Computed values

With PBE+D3, we obtain for CaMgCd2Cl8 (P2/m) (1 + 1 superlattice) (remark: doubtful) a hole mass (harmonic mean over directions) of 1.594 m_e.